DFT results

amorphous Ga-Zn oxide (Ga:Zn = 1:5), Zn atom (bonded to 5 O; 3.60 Å from the defect) at an O vacancy holding one H (charge +1; as H on metal; the missing O was bonded to 4 Zn; nearest metals Zn at 1.9 Å, Zn at 2.0 Å, Zn at 2.0 Å, Zn at 2.4 Å and Zn at 3.1 Å) by LAK on r2SCAN geometries (remark: such values missed their lab check; a learned potential made the glass) → quadrupole coupling C_Q of ⁶⁷Zn 18.6 MHz
amorphous gallium zinc oxide with an atomic Ga:Zn ratio of 1:2, Zn atom (neighbours O at 1.92, 2.06 and 2.28 Å; H at 1.55 Å; nearest metal Zn at 3.26 Å; 1.55 Å from the defect) at interstitial H (charge -1; as H on metal; nearest metals Zn at 1.6 Å, Ga at 2.9 Å, Zn at 3.0 Å, Zn at 3.2 Å and Ga at 3.4 Å) by LAK on r2SCAN geometries (remark: such values missed their lab check; a learned potential made the glass; usually not the lowest form at this charge) → quadrupole coupling C_Q of ⁶⁷Zn -36.5 MHz, field-gradient asymmetry η 0.68
amorphous indium zinc oxide with an atomic In:Zn ratio of 1:3, Zn atom (with a share of the trapped electrons; neighbours O at 2.01, 2.02 and 2.05 Å; nearest metal In at 2.70 Å; 1.18 Å from the defect) at an O vacancy (charge 0; the missing O was bonded to 2 In and 1 Zn; nearest metals Zn at 1.2 Å, In at 1.9 Å, In at 2.1 Å, Zn at 3.2 Å and Zn at 3.4 Å) by LAK on r2SCAN geometries (remark: such values missed their lab check; a learned potential made the glass) → quadrupole coupling C_Q of ⁶⁷Zn -15.2 MHz, field-gradient asymmetry η 0.33
amorphous In-Zn oxide (In:Zn = 2:1), Zn atom (bonded to 4 O; 3.97 Å from the defect) at an O vacancy holding one H (charge -1; as H on metal; the missing O was bonded to 3 In; nearest metals In at 1.7 Å, In at 2.3 Å, In at 2.5 Å, In at 3.0 Å and In at 3.0 Å) by r2SCAN (remark: such values missed their lab check; a learned potential made the glass; the structure isn't a minimum in HSE06; it may ionize in a larger cell; metals trap two of the electrons, and in HSE06 such forms are almost never as stable as charge +1) → quadrupole coupling C_Q of ⁶⁷Zn -19.5 MHz, field-gradient asymmetry η 0.87